Calculated properties

intermetallic LiYAuTl (No. 216) | MACE-MPA-0 (machine-learned potential) | bulk modulus K 70 GPa
Sc2YAlO6 (scandium yttrium aluminum oxide) (No. 148) | PET-MAD-S 1.6+D3(BJ) (machine-learned potential) | bulk modulus K 161 GPa
LaPtGaN (lanthanum platinum gallium nitride) (No. 129) | HSE06 hybrid DFT | bulk modulus K 136 GPa
intermetallic TaOsRh2 (No. 123) | DFT (PBEsol) (remark: doubtful: differences from other cells or methods may come from unequal k-meshes, smearings or other settings) | bulk modulus K 316 GPa
Y2ScInN4 (yttrium scandium indium nitride) (No. 99) | DFT (PBEsol) | bulk modulus K 176 GPa
Zn6MgS6Se (R3m) | PET-OMat-S (machine-learned potential) | bulk modulus K 65 GPa
BaPdSiGe2 (I4mm) | MACE-MPA-0 (machine-learned potential) | bulk modulus K 65 GPa
NaRbBi2S4 (sodium rubidium bismuth sulfide) (No. 5) | DFT (PBEsol) | bulk modulus K 20 GPa
Hf2CN4 (No. 164) | SevenNet-0 (machine-learned potential) | bulk modulus K 160 GPa
ScNaTe2 (scandium sodium telluride) (No. 164) | PET-OMat-S (machine-learned potential) | bulk modulus K 32 GPa
intermetallic ZrAg5Ga (No. 123) | DFT (PBEsol) | bulk modulus K 98 GPa
LaYSbTe (R3m) | DFT (PBEsol) | bulk modulus K 63 GPa
MgAgLiSiSe3Te (No. 1) | MACE-MPA-0 (machine-learned potential) | bulk modulus K 35 GPa
intermetallic TiCoCu (No. 63) | SevenNet-l3i5 (machine-learned potential) | bulk modulus K 176 GPa
CsKS (R-3m) | PET-OMAD-S (machine-learned potential) | bulk modulus K 17 GPa
ZnMgSi2O6 (No. 23) | SevenNet-0 (machine-learned potential) | bulk modulus K 121 GPa